Computed values

With DFT-r2SCAN, we obtain for Ca7Ge2NbN9 (P21/m) a Bader partial charge averaged over Ca sites of 1.48 e, a Bader partial charge averaged over Ge sites of 1.84 e, a Bader partial charge averaged over Nb sites of 2.24 e and a Bader partial charge averaged over N sites of -1.81 e.

Calculations on PtNi (Cmm2) with DFT-r2SCAN yield a Ni 3d orbital occupancy per atom of 8.7, a DOS-weighted average of E − E_F over occupied Ni 3d states of -2.21 eV, a Pt 5d orbital occupancy per atom of 9.0 and a DOS-weighted average of E − E_F over occupied Pt 5d states of -3.72 eV.